Calculated properties

Ag2InGaTe2Se2 in C2 by r2SCAN+rVV10, harmonic → frequency of the lowest-lying optic mode at the Brillouin-zone centre (r²SCAN, imaginary taken as negative) 17 1/cm, highest Γ-point phonon frequency without LO-TO splitting (r2SCAN) 228 1/cm, DFT (r2SCAN) frequency of the lowest-lying period-doubling lattice mode (imaginary taken as negative) 18 1/cm, wavenumber of the largest imaginary mode at the r²SCAN level (written as negative, 0 if absent) 0 1/cm, ω<sub>max</sub> (r2SCAN) 241 1/cm, phonon DOS centroid (r2SCAN) 119 1/cm
walstromite (BaCa<sub>2</sub>Si<sub>3</sub>O<sub>9</sub>) by r²SCAN → K<sub>0</sub> 86 GPa
Ni<sub>3</sub>PtSi<sub>4</sub> in P2<sub>1</sub>/m, no. 11 by r²SCAN → magnetization M 0.00 μ_B/atom
CaGeO<sub>3</sub> wollastonite by HSE → computed smallest direct band-gap energy E<sub>g</sub>,dir 5.51 eV, computed E<sub>gap</sub> with SO coupling 5.37 eV